Crystal; Space group; Functional; Harmonic average of the effective mass of holes over crystal directions [m_0]
Ga3AlN4; P3m1; LDA; 0.532